1. tetragonal intermetallic MgAu$_2$Sn in P4/mmm, No. 123, In$_\text{Au}$, 1-in-16 replacement: SCAN (remark: doubtful: it includes the strain energy of another functional's geometry) substitution energy 0.7 eV
2. MgZn7O8 in R3m, Sn substituting for Zn (site 4 of 7), 1 in 21: DFT-LDA (remark: doubtful: it includes the strain energy of another functional's geometry) substitution energy 1.5 eV
3. tetragonal intermetallic TiMo$_5$Al$_2$ in P$\bar{4}$m2, No. 115, Cd$_\text{Al}$, 1-in-8 replacement: r²SCAN+D3(BJ)-ATM (remark: doubtful: it includes the strain energy of another functional's geometry) substitution energy 2.4 eV
4. LaPdIn4Ga2 in P4/mmm, Mg substituting for In, 1 in 16: DFT (PBEsol) substitution energy -0.4 eV
5. Ta7Ir6 in R-3m, W substituting for Ta (15-fold site), 1 in 28: MACE-MPA-0 (machine-learned potential) substitution energy 0.8 eV
6. D019 WIr$_3$ in P6$_3$/mmc, No. 194, Pt$_\text{Ir}$, 1-in-18 replacement: r²SCAN+SOC (remark: doubtful: it includes the strain energy of another functional's geometry) substitution energy 0.5 eV
7. 4H-zinc(II) sulfide, Pb$_\text{Zn}$ (site 1 of 2), 1-in-16 replacement: HSE06 hybrid DFT (remark: doubtful: it includes the strain energy of another functional's geometry) substitution energy 2.3 eV
8. chalcopyrite-type zinc germanium diphosphide, Pb$_\text{Zn}$, 1-in-8 replacement: optB88-vdW (remark: doubtful: it includes the strain energy of another functional's geometry) substitution energy 2.7 eV
9. Ga5AlPSb5 in P1, As substituting for Sb (site 5 of 5), 1 in 10: MS1 (remark: doubtful: it includes the strain energy of another functional's geometry) substitution energy -0.6 eV
10. Lu2Ir2O7 in Fd-3m, S substituting for O (next to 4 Lu), 1 in 28: MACE-MPA-0 (machine-learned potential) substitution energy 5.4 eV
11. WN in P63mc, In substituting for W (site 2 of 2), 1 in 16: DFT (PBEsol) substitution energy 3.5 eV
12. Zr6CuGa2 in P31m, Sn substituting for Ga, 1 in 12: DFT (PBEsol) substitution energy -0.2 eV
13. chalcopyrite AgGaSe2 in I-42d, Al substituting for Ga, 1 in 10: r2SCAN meta-GGA substitution energy -0.8 eV
14. trigonal Hf$_6$N$_2$O in P$\bar{3}$1m, No. 162, Se$_\text{N}$, 1-in-6 replacement: rev-vdW-DF2 substitution energy 3.8 eV
15. monoclinic InGa$_4$Al$_3$As$_8$ (indium gallium aluminum arsenide) in Pm, No. 6, Cd$_\text{Ga}$ (site 4 of 4), 1-in-16 replacement: BEEF-vdW (remark: doubtful: it includes the strain energy of another functional's geometry) substitution energy 1.1 eV
16. AlB2-type yttrium disilicide, Sn$_\text{Si}$, 1-in-16 replacement: r2SCAN meta-GGA (remark: doubtful) substitution energy 1.0 eV
17. cubic RbKHgTe (rubidium potassium mercury telluride) in F$\bar{4}$3m, No. 216, Sr$_\text{K}$, 1-in-8 replacement: DFT-LDA (remark: doubtful: it includes the strain energy of another functional's geometry) substitution energy -0.1 eV
18. tetragonal CaAu$_2$Ge$_2$ (calcium gold germanide) in I4/mmm, No. 139, As$_\text{Ge}$, 1-in-10 replacement: AM05 (remark: doubtful: it includes the strain energy of another functional's geometry) substitution energy 0.1 eV
19. FeGa in R-3m, Ru substituting for Fe (site 1 of 3), 1 in 13: DFT (PBEsol) substitution energy 0.7 eV
20. Ga7AlTe3Se5 in P3m1, Cl substituting for Se (site 2 of 5), 1 in 15: rVV10 substitution energy 0.8 eV
21. monoclinic SrAl$_4$O$_7$ (strontium dialuminate) in C2/c, No. 15, Rb$_\text{Sr}$, 1-in-4 replacement: N12 (remark: doubtful: it includes the strain energy of another functional's geometry) substitution energy 5.1 eV
22. rhombohedral ZrTi$_4$N$_2$ (zirconium titanium nitride) in R$\bar{3}$m, No. 166, W$_\text{Ti}$ (site 2 of 2), 1-in-16 replacement: r2SCAN meta-GGA substitution energy 1.8 eV
23. tetragonal ordered In$_{0.25}$Ga$_{0.75}$ in P4mm, No. 99, Ge$_\text{In}$, 1-in-8 replacement: HSE06 hybrid DFT (remark: doubtful) substitution energy 0.5 eV
24. hexagonal intermetallic Ti$_5$Ta in P$\bar{6}$2m, No. 189, Hf$_\text{Ta}$, 1-in-6 replacement: r2SCAN meta-GGA substitution energy -0.1 eV
25. YSiO in R-3m, As substituting for Si, 1 in 14: r2SCAN meta-GGA substitution energy 0.4 eV
26. hexagonal intermetallic Ni$_2$AgIn in P$\bar{6}$m2, No. 187, Cu$_\text{Ag}$ (site 2 of 3), 1-in-9 replacement: r²SCAN+SOC (remark: doubtful: it includes the strain energy of another functional's geometry) substitution energy 0.2 eV
27. C14 Laves phase ScTc$_2$ in P6$_3$/mmc, No. 194, Mg$_\text{Sc}$, 1-in-12 replacement: r2SCAN meta-GGA substitution energy 1.1 eV
28. Ta6GaSb in Pm-3, Mo substituting for Ta, 1 in 24: r2SCAN meta-GGA substitution energy -0.2 eV
29. orthorhombic Mg$_2$BiVO$_6$ (magnesium bismuth vanadium oxide) in Cmcm, No. 63, Se$_\text{O}$ (4-fold site), 1-in-24 replacement: vdW-DF-cx (remark: doubtful: it includes the strain energy of another functional's geometry) substitution energy 3.9 eV
30. orthorhombic Ba$_3$LaTe$_4$ (barium lanthanum telluride) in Cmmm, No. 65, Ca$_\text{Ba}$ (site 1 of 2), 1-in-12 replacement: PET-MAD-S 1.6 (machine-learned potential) substitution energy 1.1 eV
31. cubic Cr$_{23}$C$_6$ (chromium carbide) in Fm$\bar{3}$m, No. 225, N$_\text{C}$, 1-in-6 replacement: DFT-LDA (remark: doubtful: it includes the strain energy of another functional's geometry) substitution energy -1.0 eV
32. hexagonal V$_3$S$_4$ (trivanadium tetrasulfide) in P6$_3$/m, No. 176, I$_\text{S}$ (4-fold site), 1-in-16 replacement: r²SCAN+SOC (remark: doubtful: it includes the strain energy of another functional's geometry) substitution energy 1.6 eV